First-principles data

[PBEsol on HSE06 geometries] SiO2 on GaN(1-100), N vacancy (charge +1; 3.4 Å into the GaN from the interface; nearest its centre are Ga at 1.9 Å, Ga at 1.9 Å and Ga at 2.0 Å) in a stack (remark: atoms' shifts narrowly missed their lab check; one small model of the interface): mean initial-state Ga 2p core-electron binding energy shift (ΔCEBE) induced by the defect on 2 atoms lying 1.9 Å from its centre = 0.84 eV, change in initial-state Ga 2p binding energy caused by the defect at one atom 2.0 Å from its centre = 0.94 eV, change in initial-state Ga 2p binding energy caused by the defect at one atom 2.4 Å from its centre = 1.23 eV, change in N 1s binding energy on introducing the defect (initial-state model, 2-atom average for the lower-valued of 2 kinds of site 3.1 Å from the defect centre) = 0.54 eV, initial-state N 1s core-level shift (CLS) in binding energy due to the defect for a single atom at 3.1 Å from its centre (higher in value of 2 inequivalent sites there) = 0.62 eV, change in N 1s binding energy on introducing the defect (initial-state model, 4-atom average for the lower-valued of 2 kinds of site 3.2 Å from the defect centre) = 0.50 eV